mBEEF predicts that triclinic ordered Sc$_{2}$Hf$_{1.5}$Zr$_{1.5}$Co$_{2}$ (P-1, triclinic) has a density of states N(E) averaged over approximately E$_{F}$ ± 0.4 eV of 1.088 states/eV per atom.

PBEsol+DMFT predicts that the tetragonal Ba1 Fe1 La1 O4(100) surface (I4mm, tetragonal) (3.8 Å film) has a calculated energy gap of 3.56 eV.

DFT-PBEsol gives neutral antisite platinum on the tin sublattice (Pt$_\text{Sn}$) in hexagonal La2 Pt3 Sn1 (P6$_{3}$/mmc, hexagonal) (36-atom cell) a density of states N(E) averaged over approximately E$_{F}$ ± 0.4 eV of 0.727 states/eV per atom.

DFT-HSE06 predicts that tetragonal Co1 Sb2 Y1 (P4/nmm, tetragonal) has a calculated energy gap of 0.00 eV.